DFT results

TASK on r²SCAN geometries predicts that the coherent twin boundary through the anions on (111) in PbS (Fm-3m) (repeat distance 31 Å) (remark: not checked against measurements) has a calculated band gap of the perfect crystal of 1.489 eV.

HSE06 on r²SCAN geometries gives the inclusion of four hexagonally stacked layers on (111) in GaAs (F-43m) (both faces together, repeated every 52 Å) (remark: not checked against measurements) a calculated band gap of the perfect crystal of 1.354 eV.

r2SCAN meta-GGA predicts that the inversion domain boundary of the type IDB* on (10-10) in ZnO (P63mc) (2% biaxial tensile strain in the plane, periodic repeat of 30 Å) (remark: not checked against measurements) has a calculated band gap of the perfect crystal of 1.160 eV.

TASK on r²SCAN geometries gives the twin lamella three spacings thick on (111) in GaSb (F-43m) (both faces together, repeated every 53 Å) (remark: not checked against measurements) a calculated band gap of the perfect crystal of 0.866 eV.

HSE06 on r²SCAN geometries predicts that the coherent twin boundary on (111) in InAs (F-43m) (rotational twin, εzz = +3% (z normal to the twin plane), with the work term at that fixed stress included, one twin every 36 Å) (remark: not checked against measurements) has a calculated band gap of the perfect crystal of 0.116 eV.

r2SCAN meta-GGA gives the intrinsic stacking fault on (111) in SiC (F-43m) (3% tensile strain normal to the plane, including the work done against the constant normal stress, periodic repeat of 52 Å) (remark: not checked against measurements) a calculated band gap of the perfect crystal of 1.634 eV.

HSE06 on r²SCAN geometries predicts that the inversion domain boundary of the type IDB* on (10-10) in GaN (P63mc) (repeated every 30 Å) (remark: not checked against measurements) has a calculated band gap of the perfect crystal of 3.214 eV.

HSE06 on r²SCAN geometries predicts that the extrinsic stacking fault on (111) in InP (F-43m) (repeat distance 55 Å) has a calculated band gap of the perfect crystal of 1.350 eV.

HSE06 on r²SCAN geometries gives the intrinsic stacking fault on (111) in AlSb (F-43m) (3% compressive strain normal to the plane, including the work done against the constant normal stress, periodic repeat of 48 Å) (remark: not checked against measurements) a calculated band gap of the perfect crystal of 1.499 eV.

r2SCAN meta-GGA gives the coherent twin boundary on (111) in ZnSe (F-43m) (a rotation twin, under 3% tensile strain along the plane's normal, counting the work against that constant stress, repeated every 34 Å) (remark: not checked against measurements) a calculated band gap of the perfect crystal of 1.679 eV.

HSE06 on r²SCAN geometries gives the inversion domain boundary of the type IDB* on (10-10) in InN (P63mc) (repeated every 31 Å) (remark: not checked against measurements) a calculated band gap of the perfect crystal of 0.676 eV.

r2SCAN meta-GGA predicts that the coherent twin boundary through the anions on (111) in PbSe (Fm-3m) (repeated every 28 Å) (remark: not checked against measurements) has a calculated band gap of the perfect crystal of 0.668 eV.

TASK on r²SCAN geometries gives the intrinsic stacking fault on (111) in CdTe (F-43m) (repeat distance 53 Å) (remark: not checked against measurements) a calculated band gap of the perfect crystal of 1.985 eV.

r2SCAN meta-GGA gives the I2 stacking fault on (0001) in BeO (P63mc) (repeat distance 48 Å) (remark: not checked against measurements) a calculated band gap of the perfect crystal of 8.557 eV.

r2SCAN meta-GGA predicts that the coherent twin boundary on (111) in ZnTe (F-43m) (a rotation twin, under 2% compressive biaxial strain in the plane, repeated every 36 Å) (remark: not checked against measurements) has a calculated band gap of the perfect crystal of 1.837 eV.

HSE06 on r²SCAN geometries predicts that the extrinsic stacking fault on (111) in C (Fd-3m) (repeat distance 51 Å) has a calculated band gap of the perfect crystal of 5.296 eV.